Calculated properties

We ran PBE on the SnNiCu$_{2}$(001) surface (Cmcm, No. 63) (4.3 Å slab) and found that its average nearest-neighbour interatomic distance is 2.534 Å, its z$_{max}$ − z$_{min}$ of the slab's atomic positions is 2.757 Å and its minimum nearest-neighbour distance is 2.503 Å.

When the W$_{2}$Ta(001) surface (Fmmm, No. 69) (6.8 Å slab) is calculated with PBEsol, the average nearest-neighbour interatomic distance is 2.741 Å, the z$_{max}$ − z$_{min}$ of the slab's atomic positions is 4.461 Å and the minimum nearest-neighbour distance is 2.741 Å.

When the NiLaBN(100) surface (P4/nmm, No. 129) (3.8 Å slab) is calculated with PBE, the average nearest-neighbour interatomic distance is 1.835 Å, the z$_{max}$ − z$_{min}$ of the slab's atomic positions is 1.879 Å and the minimum nearest-neighbour distance is 1.427 Å.

When a (010)-cut slab of Ta$_{2}$O$_{5}$ (approx. thickness 13 Å, Se instead of the outermost O) is calculated with PBEsol, the average nearest-neighbour interatomic distance is 2.106 Å, the geometric thickness (center to center of the outermost atoms) is 13.68 Å and the separation between a replacement atom and the closest atom in the rest of the thin film is 2.546 Å.

When a nanosheet of Si$_{2}$Ge$_{2}$H (F substitution at the outermost H sites) is calculated with r²SCAN, the average nearest-neighbour interatomic distance is 2.128 Å, the geometric thickness (center to center of the outermost atoms) is 13.86 Å and the separation between a replacement atom and the closest atom in the rest of the thin film is 1.747 Å.

We ran PBEsol on the TiZrSi$_{2}$(100) surface (Pmn2$_{1}$, No. 31) (7.4 Å slab) and found that its average nearest-neighbour interatomic distance is 2.488 Å, its z$_{max}$ − z$_{min}$ of the slab's atomic positions is 5.707 Å and its minimum nearest-neighbour distance is 2.374 Å.

When the corundum-type In$_{2}$O$_{3}$(0001) surface (4.8 Å slab) is calculated with PBEsol, the average nearest-neighbour interatomic distance is 2.032 Å, the z$_{max}$ − z$_{min}$ of the slab's atomic positions is 3.123 Å and the minimum nearest-neighbour distance is 2.000 Å.

When the CrSi(001) surface (P2$_{1}$3, No. 198) (6.9 Å slab) is calculated with PBE (remark: doubtful), the average nearest-neighbour interatomic distance is 2.374 Å, the z$_{max}$ − z$_{min}$ of the slab's atomic positions is 5.429 Å and the minimum nearest-neighbour distance is 2.337 Å.

We ran PBE on the NiPtGeSi(010) surface (P2$_{1}$/m, No. 11) (3.6 Å slab) and found that its average nearest-neighbour interatomic distance is 2.294 Å, its z$_{max}$ − z$_{min}$ of the slab's atomic positions is 3.150 Å and its minimum nearest-neighbour distance is 2.206 Å.

We ran PBE+D3(BJ) on a nanosheet of In$_{4}$Te$_{2}$SeS (Pm, No. 6) (1L) and found that its average nearest-neighbour interatomic distance is 2.703 Å, its geometric thickness (center to center of the outermost atoms) is 5.524 Å, its lattice parameter a is 4.122 Å and its unit-cell parameter b is 7.129 Å.

When the SnRb$_{2}$F$_{6}$(10-10) surface (P-3m1, No. 164) (21.4 Å slab) is calculated with PBE, the average nearest-neighbour interatomic distance is 2.216 Å, the z$_{max}$ − z$_{min}$ of the slab's atomic positions is 19.47 Å and the minimum nearest-neighbour distance is 1.982 Å.

When the (001) surface of VW2Si6 (Fmmm) (13.6 Å film) is calculated with PBE, the average nearest-neighbour interatomic distance is 2.543 Å, the z$_{max}$ − z$_{min}$ of the slab's atomic positions is 11.40 Å and the minimum nearest-neighbour distance is 2.496 Å.

When the AlGa$_{2}$InAs$_{4}$(11-20) surface (R3m, No. 160) (8.3 Å slab) is calculated with PBE, the average nearest-neighbour interatomic distance is 2.492 Å, the z$_{max}$ − z$_{min}$ of the slab's atomic positions is 7.221 Å and the minimum nearest-neighbour distance is 2.451 Å.

When a nanosheet of HfO$_{2}$ (P-3m1, No. 164) (1L) is calculated with PBE+D3(BJ), the average nearest-neighbour interatomic distance is 2.101 Å, the geometric thickness (center to center of the outermost atoms) is 1.935 Å and the lattice parameter a is 3.230 Å.

We ran PBEsol on the WVTaSi$_{6}$(110) surface (I4mm, No. 107) (6.8 Å slab) and found that its average nearest-neighbour interatomic distance is 2.539 Å, its z$_{max}$ − z$_{min}$ of the slab's atomic positions is 4.636 Å and its minimum nearest-neighbour distance is 2.452 Å.

When the Mo$_{2}$WNb$_{2}$(10-11) surface (R-3m, No. 166) (11.3 Å slab) is calculated with PBEsol, the average nearest-neighbour interatomic distance is 2.674 Å, the z$_{max}$ − z$_{min}$ of the slab's atomic positions is 10.27 Å and the minimum nearest-neighbour distance is 2.635 Å.

When the FeO(101) surface (P4$_{2}$/mmc, No. 131) (7.3 Å slab) is calculated with PBEsol (remark: not the ground state), the average nearest-neighbour interatomic distance is 1.868 Å, the z$_{max}$ − z$_{min}$ of the slab's atomic positions is 6.415 Å and the minimum nearest-neighbour distance is 1.852 Å.

We ran PBE on the Si$_{3}$C$_{2}$Ge(110) surface (C222$_{1}$, No. 20) (13.7 Å slab) and found that its average nearest-neighbour interatomic distance is 2.014 Å, its z$_{max}$ − z$_{min}$ of the slab's atomic positions is 13.51 Å and its minimum nearest-neighbour distance is 1.871 Å.

We ran PBE on the SnSi$_{2}$CGe$_{2}$(100) surface (Imm2, No. 44) (3.8 Å slab) and found that its average nearest-neighbour interatomic distance is 2.057 Å, its z$_{max}$ − z$_{min}$ of the slab's atomic positions is 3.031 Å and its minimum nearest-neighbour distance is 1.814 Å.

When the ScInO$_{3}$(10-10) surface (P6$_{3}$/mmc, No. 194) (9.0 Å slab) is calculated with PBE, the average nearest-neighbour interatomic distance is 2.080 Å, the z$_{max}$ − z$_{min}$ of the slab's atomic positions is 7.864 Å and the minimum nearest-neighbour distance is 1.937 Å.

When the WGeSi(110) surface (I4mm, No. 107) (4.6 Å slab) is calculated with PBEsol, the average nearest-neighbour interatomic distance is 2.530 Å, the z$_{max}$ − z$_{min}$ of the slab's atomic positions is 2.925 Å and the minimum nearest-neighbour distance is 2.480 Å.

We ran PBE on the Ga$_{4}$Ni$_{3}$(110) surface (C2/m, No. 12) (10.9 Å slab) and found that its average nearest-neighbour interatomic distance is 2.415 Å, its z$_{max}$ − z$_{min}$ of the slab's atomic positions is 8.795 Å and its minimum nearest-neighbour distance is 2.380 Å.

We ran rVV10 on a nanosheet of MoWO$_{6}$ (Pmc2$_{1}$, No. 26) (2L) and found that its average nearest-neighbour interatomic distance is 1.791 Å, its geometric thickness (center to center of the outermost atoms) is 13.58 Å and its average layer-to-layer distance is 7.159 Å.

We ran PBEsol on the CdI2-type PdTe$_{2}$(11-20) surface (6.1 Å slab) and found that its average nearest-neighbour interatomic distance is 2.620 Å, its z$_{max}$ − z$_{min}$ of the slab's atomic positions is 3.842 Å and its minimum nearest-neighbour distance is 2.592 Å.